| Crystal | Space group | System | Method | Remark | Result |
|---|---|---|---|---|---|
| the aqueous equilibrium [WO2(C6H6O7)(OH)]⁻ ⇌ [WO2(C6H5O7)(OH)]²⁻ + H⁺ | - | ligand, in any protonation state: citrate | PBE0-D3(BJ)/SMD//B3LYP-D4 with no outer waters and a literature proton hydration energy | the same calculation in ωB97M-V/SMD missed its lab check; the method's mean absolute error on like measurements is 4.1 log units | pK_a at 25 °C 0.6 |
| GaAs | - | silicon-on-arsenic substitution adjacent to a silicon-on-gallium substitution, charge 0, C3v symmetry, local vibrational mode: the 2nd highest of 4, 2-fold degenerate | RPBE at r2SCAN's lattice | - | vibrational wavenumber in the harmonic approximation using a cell with 64 sites and a single k point 392 cm-1 |
| +2 charged peroxide defect (self-trapped holes) in amorphous indium gallium zinc oxide (In:Ga:Zn = 1:3:6) | - | within a few angstroms of a valence-band-edge oxygen atom, originally with zinc neighbors at 1.87, 1.91 and 1.92 Å, Fermi energy at the conduction band edge, with respect to the perfect film | HISS | a learned potential made the glass; not checked against measurements, and a related check on crystals missed; one site in one model | defect formation energy, q = +2 5.20 eV |
| sublimation 1/2 Zn2(C8H18NO)2(Et)2(s) → ZnC10H23NO(g) (C8H18NO has SMILES CC(CC(C)(C)[O-])N(C)C) | - | molecular crystal, sp. gr. P-1, Z(primitive) = 1 | PBE0-D4//rev-vdW-DF2 | the same calculation in rev-vdW-DF2 missed its lab check on differences between like compounds | magnitude of the static lattice energy (vibrations neglected) 145.8 kJ/mol; sublimation enthalpy ΔH_sub at 298 K 142.0 kJ/mol |
| RhBi3 | No. 62 | r2SCAN-relaxed structure, b < a < c | HSE06 + Boltzmann transport with a constant relaxation time | the same calculation in r2SCAN missed its lab check on Hall coefficients for a constant mean free path; without dispersion, so weakly bound layers or chains may lie too far apart; the mean Hall coefficient's sign depends on the scattering that is assumed; so anisotropic that a polycrystal's value can lie far from the mean | ordinary RH at 295 K (H ∥ a, low-field limit, negative if electron-like) -2.63 ×10⁻¹⁰ m³/C; ordinary RH at 295 K (H ∥ b, low-field limit, negative if electron-like) -0.898 ×10⁻¹⁰ m³/C; low-field ordinary RH (295 K, H ∥ c) 2.07 ×10⁻¹⁰ m³/C; direction-averaged initial slope dρ_H/dB of the ordinary Hall resistivity at 295 K (negative if electron-like) -0.483 ×10⁻¹⁰ m³/C |
| a-InGaZnO (In:Ga:Zn = 5:1:6) | - | O atom (bonded to 4 In at 2.10 to 2.35 Å), non-defective cell, melt-quench realization 4 | LAK on r2SCAN geometries | such values missed their lab check; a learned potential made the glass | C_Q(¹⁷O) 3.08 MHz |
| InGaZnO4 quenched into the amorphous state at 3 K ps⁻¹ | - | O atom (bonded to 3 In and 1 Ga; to 2 In and 1 Ga without the defect; 2.48 Å from the defect) at interstitial H (charge -1; as a hydroxyl; nearest metals Ga at 2.4 Å, In at 2.7 Å, Ga at 2.7 Å, In at 2.9 Å and Ga at 3.2 Å) | HSE06 on r2SCAN geometries | such values missed their lab check; a learned potential made the glass; it may ionize in a larger cell; metals trap two of the electrons, and in HSE06 such forms are almost never as stable as charge +1 | C_Q(¹⁷O) -3.21 MHz |
| dissociative electron capture by gaseous TiCl3(NC4H8) to give TiCl2(NC4H8) + Cl⁻ | - | ligand: pyrrolidino | PBE0-D3(BJ)//ωB97X-D3(BJ) | not checked against measurements | 0 K thermochemical threshold energy 0.60 eV |
| atomic Cl adsorbed on Co/Si-terminated CoSi(100) precovered with 8.5 Cl per nm² | - | supercell area of 1.17 nm² | optB88-vdW//rev-vdW-DF2 | the same calculation in rev-vdW-DF2 missed its lab check on clean surfaces; the surface itself rearranges; the layer rearranges into a higher form than its reference, and a lower one may exist | adsorption energy E_ads (negative = bound) -2.02 eV; ΔE_ads relative to the clean surface (positive = weaker adsorption) 1.39 eV |
| OH-terminated α-cristobalite SiO2(101), 4.9 single SiOH/nm² | - | reaction O-SiMe3* + SiH2Cl2 → O-SiH2Cl* + SiMe3Cl (inhibitor's displacement; following O-H* + SiMe3(NMe2) → O-SiMe3* + HNMe2; the grafted Si is bonded to one O of the surface), 1.63 nm² supercell | ωB97M-V//r2SCAN+rVV10 | not checked against measurements | ΔE_ads before reaction (negative if bound) -0.47 eV; reaction energy ΔE, separated reactants → separated products, at the most favorable site found 0.00 eV |
| Co_2 cluster supported on a MoSe2 monolayer | - | unreacted on the surface | rev-vdW-DF2 | the same calculation in r2SCAN+rVV10 missed its lab check; an atom lies within the surface; rests on an intact structure that is metastable against reacting with the surface; the flat form isn't level | energy of the heaped or upright form less the flat-lying form 0.66 eV |
| a-InGaZnO (In:Ga:Zn = 1:1:2) | - | Zn atom (neighbours O at 1.88, 1.88 and 2.01 Å; nearest metal Zn at 2.91 Å; 1.94 Å from the defect) at an O vacancy (charge +2; the missing O was bonded to 1 Ga and 2 Zn; nearest metals Zn at 1.9 Å, Zn at 2.1 Å, Ga at 2.6 Å, Ga at 3.1 Å and Zn at 3.2 Å) | LAK ΔSCF on r2SCAN geometries | not checked against measurements; a learned potential made the glass; without the cell's charged background, about 0.2 eV higher per unit of positive charge | Zn 2p core-level shift (CLS) from the mean Zn binding energy in the pristine film 0.60 eV |
| gaseous PtHCl3(CO)2 | - | - | ωB97X-D3(BJ) | - | electric dipole moment 4.56 D |
| amorphous phase of TiO2 | - | one H2O molecule | transition-state theory on r2SCAN on r2SCAN+rVV10 geometries | not checked against measurements; a learned potential made the glass; for the intact gas, which may also react with the glass; uncertain by an order of magnitude or more; a real film may be far more permeable; in some cells the gas reacts beyond the saddle, or a lower path may be missing, or the gas only turns or shifts at the saddle | log10 of the permeation coefficient in mol/(m·s·Pa) (low-pressure limit, 200 °C, median of 5 cells) -35.0; log10 of the permeation coefficient in mol/(m·s·Pa) (low-pressure limit, 400 °C, median of 5 cells) -29.4 |
| CoSi2/F/CoSi2 stack (fluorite (111) leads, both Si-terminated, 8.2 F atoms/nm²) | - | sequence from the lowest layer up, close-packed rows parallel, top and bottom leads aligned | LAK + Landauer transport | the same calculation in r2SCAN missed its lab check on sharp joins of pure metals; an idealized interface; a lower structure may exist | RA product 6.31 fΩ m²; mean probability of electron backscattering at the interface 83.8 %; area-normalized Landauer conductance 0.1329 ×10¹⁵ S/m² |
| O diffusion along the coincidence interface of Cu(111) with bcc Ta(110) | - | coincidence lattice with 14:10 surface cells, θ = 10.2°, ε(Ta) = 3.1%, -2.7% | PBEsol | the same calculation in r2SCAN missed its lab check; an idealized interface | segregation energy relative to the most stable site in bulk Cu (negative = favourable) -4.30 eV |